Formula & Space group & Functional & Result \\
\hline
monoclinic Au2NiSr8 & #12 & r2SCAN & computed band gap in the presence of spin-orbit coupling 0.00 eV \\
orthorhombic Ga2LaCa3 & #26 & r2SCAN & real dielectric function ε1(633 nm) -6.0; Im(ε) at 633 nm 18 \\
Y2RuRhGe2 & Pmc21 & r2SCAN & worst-axis ρ0λ 41.1 ×10⁻¹⁶ Ω m² \\
Ti4C2S & Cmcm & r2SCAN & CIELAB lightness 75; redness (a*) 2; b* coordinate in CIELAB colour space 4; colour coordinate C* (CIELAB) 5 \\